Simulation summary

## La,Ti-codoped polar orthorhombic (Pca2_1) HfO2 with La on 12.5% and Ti on 6.25% of the cation sites and compensating vacancies on 3.12% of the O sites, zero stress, single Hf26La4Ti2O62 SQS, homogeneous polarization switching via Pbcm, O ions crossing the cation planes
r2SCAN+rVV10 results
remark: the polar phase is strongly distorted; includes an atom's hop to another site
volume per cation at the transition state: 33.34 Å³
computed bandgap (at the transition state): 2.87 eV

## a-In–Ga–Zn–O with cation ratio In:Ga:Zn = 3:1:2, In atom (bonded to 5 O; 3.59 Å from the defect) at interstitial H (charge -1; as H on metal; nearest metals In at 1.7 Å, Zn at 2.4 Å, Zn at 2.4 Å, Zn at 2.5 Å and In at 2.8 Å)
DFT-r2SCAN results
remark: such values missed their lab check, which had only other elements; a learned potential made the glass; usually not the lowest form at this charge
C_Q (e²qQ/h) of ¹¹⁵In: -248 MHz
quadrupolar asymmetry: 0.66

## a-In–Ga–Zn–O with cation ratio In:Ga:Zn = 4:2:3, Zn atom (neighbours O at 1.93, 1.98, 2.17 and 2.37 Å; H at 1.70 Å; nearest metal Zn at 2.61 Å; 1.7 Å from the defect) at an O vacancy holding one H (charge +1; as H on metal; the missing O was bonded to 1 In, 1 Ga and 2 Zn; nearest metals Zn at 1.9 Å, Zn at 2.0 Å, Ga at 2.9 Å, Ga at 3.0 Å and In at 3.7 Å)
DFT-r2SCAN results
remark: not checked against measurements; a learned potential made the glass; includes a lasting rearrangement of the glass; without the cell's charged background, about 0.2 eV higher per unit of positive charge; with the core hole its sign may differ
Zn 1s binding energy shift in the initial-state approximation, relative to the Zn mean in the pristine film: 0.61 eV
Zn 1s binding energy shift without final-state effects, relative to the same atom in the absence of the defect: 0.33 eV

## an isolated pair of neutral Ne and Os atoms, lowest electronic state found, relative to the separate atoms
scalar-relativistic PBE0 results
remark: not checked against measurements; lacks spin-orbit coupling, which matters here
E_int at R = 0.9 Å: 128.0 eV
E_int at R = 1 Å: 81.13 eV
E_int at R = 1.1 Å: 51.40 eV
E_int at R = 1.2 Å: 32.57 eV
E_int at R = 1.3 Å: 20.82 eV
E_int at R = 1.4 Å: 13.60 eV

## amorphous InGaZnO4 cooled from the melt at 270 K/ps, O atom (neighbours Ga at 2.01 Å (which has 5 O), In at 2.11 Å (5 O), In at 2.17 Å (6 O); 2.05 Å from the defect) at an O vacancy (charge +2; the missing O was bonded to 3 In and 1 Ga; nearest metals In at 2.0 Å, In at 2.2 Å, Ga at 2.8 Å, In at 2.8 Å and In at 3.5 Å)
HSE06 ΔSCF on r2SCAN geometries results
remark: not checked against measurements; a learned potential made the glass; the structure isn't a minimum in HSE06; includes a lasting rearrangement of the glass; without the cell's charged background, about 0.2 eV higher per unit of positive charge
O 1s core-level shift (CLS) from the mean O binding energy in the pristine film: -0.14 eV

## gas-phase dissociative electron attachment e⁻ + Zn(EtCp) → Zn + EtCp⁻
PBE0-D3(BJ)//ωB97X-D3(BJ) results
remark: not checked against measurements
thermochemical threshold at 0 K: -1.01 eV

## Si(111), with one F on each top Si atom, etch step (*Si)3SiF + NH3(g) → (*Si)3Si(NH2) + HF(g) (NH3 replacing F), 1.15 nm² cell
r2SCAN+rVV10 results
remark: this method missed its lab check on barriers
forward barrier from the adsorbed state: 0.56 eV
ETS (relative to separated reactants): 0.16 eV
reverse barrier from an intermediate: 0.44 eV
overall Ea (max. rise from any state to a later one, incl. desorption): 0.93 eV

## gaseous FeBr2(CO)2⁻, quartet, anion of: dibromodicarbonyliron
ωB97X-D3(BJ) results
Fe–Br interatomic distance (central atom to ligand): 2.427 angstrom
Fe–C interatomic distance (central atom to ligand): 1.928 angstrom
Br–Fe–Br valence angle: 126 deg
∠Br–Fe–C: 109 deg
C–Fe–C valence angle: 88 deg

## amorphous oxide of In and Ga in the atomic ratio 1:5, O atom (bonded to 1 In and 2 Ga; 3.80 Å from the defect) at an O vacancy holding one H (charge -1; as H on metal; the missing O was bonded to 1 In and 3 Ga; nearest metals Ga at 1.5 Å, Ga at 2.1 Å, Ga at 2.1 Å, In at 2.3 Å and In at 3.5 Å)
LAK on r2SCAN geometries results
remark: such values missed their lab check; a learned potential made the glass; metals trap two of the electrons, and in HSE06 such forms are almost never as stable as charge +1
oxygen-17 quadrupolar coupling C_Q: 5.57 MHz

## clean Cu(111), Hf(NO3)4 adsorbed on a full inhibitor layer of butanethiol (bound by BuSH → C4H9S* + ½ H2; 6.1 per nm²), 1.48 nm² surface unit cell
rev-vdW-DF2//r2SCAN+rVV10 results
remark: not checked against measurements
adsorption energy for molecular (undissociated) adsorption, negative if favorable: -0.67 eV

## C2H6 adsorbed on the Ru(10-11) surface
detailed balance with unit sticking on optB88-vdW//rev-vdW-DF2 results
remark: the same calculation in rev-vdW-DF2 missed its lab check on binding energies
lg(k_des/s⁻¹) at T = 200 °C: 10.6
lg(k_des/s⁻¹) at T = 300 °C: 11.2
lg(k_des/s⁻¹) at T = 400 °C: 11.6

## gas-phase reaction AlCl3(NCMe) → AlCl3 + MeCN, NCMe: acetonitrile
a collision-limit estimate on CCSD(T)//PBE0-D3(BJ) results
remark: not checked against measurements
log10(k∞,max/s⁻¹) at 200 °C: 4.6
log10(k∞,max/s⁻¹) at 300 °C: 6.9
log10(k∞,max/s⁻¹) at 400 °C: 8.5

## Ge(110) covered with hydrogen except at the reacting site, band of the antisymmetric Ge-H stretch of GeH3 bonded to Ge (2 modes per cell) at the reacting site after the step GeH4(g) → GeH3* + H* (at two bonded surface atoms (bare Ge and bare Ge)), 1.4 nm² supercell
r2SCAN+rVV10 results
remark: the product may have lower forms
lowest harmonic frequency in the band: 2130 cm-1
max. harmonic freq. in the band: 2159 cm-1

## delta-MoN (P63mc)
RPBE//rev-vdW-DF2 results
remark: not checked against measurements
Gf at 200 °C vs. solid Mo and N2 gas at 1 bar (harmonic): -0.007 eV atom⁻¹
Gf at 300 °C vs. solid Mo and N2 gas at 1 bar (harmonic): 0.037 eV atom⁻¹
Gf at 400 °C vs. solid Mo and N2 gas at 1 bar (harmonic): 0.081 eV atom⁻¹

## Ta3Ni2Si (Fd-3m), r2SCAN structure
r2SCAN with spin–orbit coupling + Boltzmann transport with a constant mean free path results
remark: not checked against measurements
orbital magnetoresistance with the field perpendicular to the current (three-axis average, field × mean free path = 100 T nm): 5.0 %
orbital magnetoresistance with the field perpendicular to the current (three-axis average, field × mean free path = 1000 T nm): 100 %
longitudinal orbital magnetoresistance Δρ/ρ at Bℓ = 100 T nm, averaged over three axes: 1.9 %
longitudinal orbital magnetoresistance Δρ/ρ at Bℓ = 1000 T nm, averaged over three axes: 24 %

## gas-phase reaction Al(CH3CH(CH3)O)(CH3)2 + Si(O)(OSiH3)2 → Al(OSi(OSiH3)2(OCH(CH3)2))(CH3)2, second reactant: a molecular model of a silanone, which is an Si=O; surface modeled: silica
PW6B95-D3(BJ)//ωB97X-D3(BJ) results
remark: not checked against measurements; the new group bends back onto the metal, which a surface may not allow
heat of reaction ΔH at 298 K: -339.9 kJ/mol

## post-reaction complex of the ligand exchange Ti(CH3)Cl3 + Al(CH3)3 → Ti(CH3)2Cl2 + Al(CH3)2Cl in the gas phase, 2S+1 = 1
r2SCAN-D4//ωB97X-D3(BJ) results
remark: not checked against measurements
relative enthalpy ΔH at 298 K (isolated reactants taken as zero): -62.4 kJ/mol

## gaseous Mg(OH)(OEt), name: ethoxo(hydroxo)magnesium
binary-encounter-Bethe (BEB) theory on Hartree-Fock orbitals with an ωB97M-V threshold results
remark: not checked against measurements
10 eV total electron ionisation (EI) cross-section: 0.107 Å²
12 eV total electron ionisation (EI) cross-section: 0.565 Å²
15 eV total electron ionisation (EI) cross-section: 1.66 Å²
20 eV total electron ionisation (EI) cross-section: 4.08 Å²
30 eV total electron ionisation (EI) cross-section: 7.69 Å²
50 eV total electron ionisation (EI) cross-section: 10.8 Å²

## 6H-CaAlSi (P63/mmc), r2SCAN structure
LAK + Boltzmann transport with a constant mean free path results
remark: the same calculation in r2SCAN missed its lab check; the mean Hall coefficient's sign depends on the scattering that is assumed; so anisotropic that a polycrystal's value can lie far from the mean
weak-field ordinary Hall coefficient at 295 K with the magnetic field along the a axis: 0.191 ×10⁻¹⁰ m³/C
initial slope dρ_H/dB of the ordinary Hall resistivity at 295 K for B ∥ c (negative if electron-like): -2.16 ×10⁻¹⁰ m³/C
ordinary Hall effect (OHE) coefficient averaged over orientations at 295 K (weak field, negative for electrons): -0.593 ×10⁻¹⁰ m³/C

## amorphous WO3 surface (4.1 OH nm⁻²) representing the native oxide on W compared with the amorphous SiO2 surface (4.1 OH nm⁻²), initial uptake of bis(tert-butylimido)bis(dimethylamido)molybdenum with no inhibitor, precursor partial pressure 10 Pa
transition-state theory on HSE06-D3(BJ)//r2SCAN+rVV10 (no better than guessing on published processes) results
remark: r2SCAN+rVV10 missed its lab check on sticking probabilities; first steps on ideal surfaces, not a film's selectivity; one patch of a glass that a learned potential made; the slab has a lower form; this approach missed its lab check on selectivity; uptake on SiO2 may be too high; uptake on oxidised W may be too high
log10 of the uptake rate ratio, surface-oxidized W versus SiO2, 150 °C: 0.0
log10 of the uptake rate ratio, surface-oxidized W versus SiO2, 250 °C: 0.0
log10 of the uptake rate ratio, surface-oxidized W versus SiO2, 350 °C: 0.0

## TiN(111), with a full layer of O in the places of the next N, and H on one O in three, reaction O-H* + MoCl5 → O-MoCl4* + HCl at a full inhibitor layer of trimethoxy(propyl)silane (bound by Si(nPr)(OMe)3 + H* → SiC5H13O2* + CH4O; 1.8 per nm²), 1.62 nm² cell, gas at 10 Pa
transition-state theory on r2SCAN+rVV10 results
remark: not checked against measurements; each molecule is taken to wait as the bound ion; from a constrained structure, not a true saddle; the adsorbed precursor is ionized, so this holds only at about one per cell; with estimated vibrations
Arrhenius parameter Ea for the rate constant from the adsorbed state at 400 °C: 0.80 eV
log10 of the forward prefactor in s⁻¹ at 400 °C, with the adsorbed state as the initial state: 13.4
log10 of the forward rate constant from the adsorbed state (s⁻¹) at 400 °C: 7.4

## gaseous BMe2(OSiMe3), name: dimethyl(trimethylsiloxy)borane
ωB97M-V//ωB97X-D3(BJ) results
remark: not checked against measurements
VIE: 9.79 eV
AIE: 9.04 eV

## Al on the Hf sublattice at the 180° domain boundary on (010) in polar orthorhombic HfO2 (Pca2_1, No. 29), same tetragonal distortion in both domains, no polar-layer offset, q = -1, defect at nonpolar parent coordinates (0, 0, 0), 53 Å² of DW per defect, DW motion without O leaving its cation tetrahedron
HSE06 on r2SCAN+rVV10 geometries results
remark: not checked against measurements
domain-wall motion barrier without the defect, for the same wall area: 0.254 eV

## the reaction SiH4* → SiH3* + H* on Si-terminated tetragonal MoSi2(112) precovered with 14.5 F per nm², 1.24 nm² cell
optB88-vdW//rev-vdW-DF2 results
remark: not checked against measurements; the surface itself rearranges; the layer rearranges into a higher form than its reference, and a lower one may exist; an adsorbed state may be short-lived; the layer has a lower arrangement that the search missed; may include a further rebuilding of the surface
energy of reaction with all species adsorbed separately: 0.15 eV

## Ge-Ge bond breaking by HF in aqueous germanium etching (cluster model GeH(OH)2-GeH3), extra explicit waters: 3, etchant: 1 M, mechanism: associative
r2SCAN-D4/SMD//B3LYP-D4 results
remark: this method missed its lab check; the change with temperature is unreliable; ωB97M-V's barriers for Ge and SiGe are far above those from measured etch rates
log10 of the pseudo-first-order Eyring rate constant per bond in s⁻¹ at 80 °C and 1 mol/L etchant: -8.4

## the aqueous cleavage of the Si-O bond of SiF3-OGe(OH)3 (a cluster model of SiGe's oxide) by acid hydrolysis with H3O⁺, 3 further explicit waters, etchant at 1 mol/L, associative path
ωB97M-V/C-PCM//B3LYP-D4 results
remark: this method missed its lab check; probably too high, as the hydronium must stay beside the bond
overall free-energy barrier ΔG‡ (25 °C, largest climb from the reactants or any earlier minimum): 80.0 kJ/mol
log10 of the pseudo-first-order Eyring rate constant per bond in s⁻¹ at 25 °C and 1 mol/L etchant: -1.2

## unsupported (100) nanosheet of 6 cation layers taken from the θ polymorph of Al2O3 (C2/m), indexed on a 11.8 × 2.9 × 5.6 Å cell, 2×1 cell, with 2 × (O replaced by 2 F) on each face per 33 Å² cell
r2SCAN+rVV10 results
remark: not checked against measurements; the k-mesh can miss a band edge
two-surface average ionization energy (IE): 8.96 eV
electron affinity E_vac − EC (avg. of both sides): 3.44 eV
computed bandgap (counting any surface states): 5.52 eV

## Al/Ni-terminated NiAl(110) with one Al atom 4.2 Å below the surface replaced by Rh
rev-vdW-DF2 results
height of the rhodium atom over the uppermost atoms of the pristine surface: -4.16 angstrom
Δr(Rh) relative to the lattice site: 0.01 angstrom
minimum Rh–Ni interatomic distance: 2.61 angstrom
minimum Rh–Al interatomic distance: 2.76 angstrom
partial charge on Rh from Bader analysis: -0.92 e
greatest distance moved by a host atom: 0.13 angstrom

## reaction Rh(EtCp)(cod)* → Rh(cyclo[C(CHCH3)CHCHCHCH])(cod)* + H* on Rh(111) precovered with 1.3 (EtCp) per nm², 1.57 nm² cell, cod: 1,5-cyclooctadiene
harmonic transition-state theory on optB88-vdW//rev-vdW-DF2 results
remark: the same calculation in rev-vdW-DF2 missed its lab check on clean surfaces' barriers; may be too fast, as any rise to the separated fragments isn't counted
log10 of the forward rate coefficient in s⁻¹ at 200 °C: 8.0
log10 of the forward rate coefficient in s⁻¹ at 300 °C: 8.9
log10 of the forward rate coefficient in s⁻¹ at 400 °C: 9.5

## the gas-phase oxidative addition PtCl2(CO)2 + H2O → PtH(OH)Cl2(CO)2
ωB97X-D3(BJ) results
d(O–H) of the broken bond in the product: 2.52 angstrom
BO_Mayer(O–H) of the broken bond in the product: 0.00
length of the newly formed Pt–O bond in the product: 1.99 angstrom
BO_Mayer(Pt–O) of the new bond in the product: 0.80
length of the newly formed Pt–H bond in the product: 1.53 angstrom
BO_Mayer(Pt–H) of the new bond in the product: 0.84

## cyclo[CH2CHCHCHCH2CHCHCH]* on Si-terminated PtSi(011) (lattice axes b < a < c)
RPBE//rev-vdW-DF2 results
remark: the same calculation in rev-vdW-DF2 missed its lab check
formation energy relative to CH4(g) and H2(g): 9.33 eV

## S vacancy near the interface of amorphous HfO2 on monolayer MoS2, 1.5 Å into the monolayer MoS2 from interface 1, total charge 0, reaction: the S vacancy + H2 → 2 H on its cations
HSE06+D3(BJ) results
remark: one path at one site in one model; a lower spin state wasn't relaxed; not checked against measurements
forward activation energy: 0.32 eV
reverse activation energy: 1.00 eV